DFT results

compound	symmetry	system	method	remark	result	experiment
monoclinic ordered Ge0.5Si2.5N4	No. 6	v_N⁰ center (site 8 of 8), periodic cell with 28 atoms	PBE	doubtful	total spin moment per cell 0.458 μ_B; highest spin moment of any atom 0.044 μ_B	-
orthorhombic ordered TiGa0.5Al0.5	No. 47	(110)-oriented surface, slab thickness = 6.9 Å	RPBE	-	near-Fermi-level density of states (DOS, window half-width ≈ 0.2 eV) 1.164 states/eV per atom	-
cubic SnMg4SiO8	No. 216	-	HSE06	-	calculated band gap 5.04 eV	-
hexagonal NbSSe	No. 187	S_i⁰ center, periodic cell with 36 atoms	PBE+D3(BJ)	-	maximum displacement of a host atom from its unrelaxed position 2.045 Å	-
orthorhombic Mo5Nb	No. 65	(010)-oriented surface, slab thickness = 13.3 Å	LDA	-	surface energy per unit area 3.27 J m-2	-
zinc-blende CdS	F-43m	(110) surface, 10.5 Å film	HSE06@PBE	-	calculated min. direct gap 2.373 eV	bulk CdS (zincblende, F-43m): band gap = 2.4 eV (300 K, direct)
aluminum monoselenide	-	nanosheet	LAK	-	electron affinity (EA) 3.53 eV	-
rhombohedral ordered Ge0.1Si0.9	No. 160	Mg_Si center (site 4 of 9), substitution level 1/36	r2SCAN	doubtful	energy of substitution 2.20 eV	-
orthorhombic In2B3N5	No. 44	-	PBEsol	-	total (electronic + ionic) dielectric constant 14.0	-
orthorhombic WTaN2	No. 31	(100)-oriented surface, slab thickness = 6.1 Å	r2SCAN	doubtful: it includes the strain energy of another functional's geometry	surface energy per unit area 1.01 J m-2	-
rhombohedral ordered Mg0.4Zn0.6S	No. 160	-	AM05	-	calculated widest band gap in the vicinity of the Fermi level 2.360 eV; calculated HOMO-LUMO energy gap ΔE_HL 2.360 eV	-
galena (PbS)	Fm-3m	(110) surface, 8.5 Å film	LDA (VWN)	-	calculated min. direct gap 1.389 eV	bulk PbS (rocksalt, Fm-3m): smallest direct gap = 0.41 eV (300 K, direct)